Simulation summary

Within r2SCAN, ScMg3 (P63/mmc) is found to have a resistivity times mean free path along worst axis of 12.8 ×10⁻¹⁶ Ω m².

Within r2SCAN, tetragonal Ca2PdF6 (P4_2/mnm, no. 136) is found to have a mean Bader charge (Ca) of 1.69 e, a mean Bader charge (Pd) of 1.34 e and a mean Bader charge (F) of -0.79 e.

tetragonal Mg4Pd3Zn (P4/mmm, no. 123) was studied in r2SCAN, where its elastic constant (C11) equals 106 GPa, its elastic constant (C12) equals 86.8 GPa, its elastic constant (C13) equals 71.8 GPa, its elastic constant (C33) equals 115 GPa, its elastic constant (C44) equals 64.3 GPa and its elastic constant (C66) equals 61.6 GPa.

monoclinic C17H14ClN3O4 (C2/c, no. 15) was studied in r²SCAN+rVV10, where its mean Bader basin volume (C) equals 10.2 Å³, its mean Bader basin volume (H) equals 5.9 Å³, its mean Bader basin volume (O) equals 17.3 Å³, its mean Bader basin volume (N) equals 13.6 Å³ and its mean Bader basin volume (Cl) equals 5.5 Å³.